Computed values

When Ga3AlN4 (space group Pm) is calculated with GW (G₀W₀@PBE), the computed bandgap is 3.40 eV. When Al0.25Ga0.75N (alloy) is measured, the optical gap is 4.2 eV (film, nanostructure, 10 K, approximate absorption edge, waveguide layer in GaN quantum dot heterostructure, photoluminescence excitation). When a (001) slab of YInN$_{2}$ (space group #141) (11.6 Å film) is calculated with LAK, the computed bandgap is 0.47 eV. We ran HSE06 on a (11$\bar{2}$0)-oriented slab of In$_{2}$SbBi (about 7 Å thick ({110} on the underlying cubic axes), with As for the outermost Bi) and found that its computed bandgap is 0.80 eV. When the (110) surface of orthorhombic tridymite (SiO2) (space group C2221) (8.8 Å film) is calculated with PBE, the computed bandgap is 2.62 eV. As measured, bulk SiO2 (amorphous, fused silica) has a band gap of 9.0 eV (298 K).